| Formula | Case | Theory | Remark | Distance from the attacked Si to the leaving F [Å] | Distance from the attacked Si to the molecule's Br [Å] | Distance from the molecule's Br to the transferred H [Å] | Distance from the leaving F to the transferred H [Å] |
|---|---|---|---|---|---|---|---|
| fluorosilicate glass (SiOF) with 7% F (modelled as Si36F8O68) | reaction Si-F + HBr → Si-Br + HF of one molecule with one Si-F bond, at one 1.57 Å bond picked as typical, with the attacked Si bonded to 1 F and 3 O, and the leaving F to 1 Si, with the molecule beside it, before it reacts | r2SCAN+rVV10 | the glass is a bond-switching model | 1.58 | 5.26 | 1.43 | 2.66 |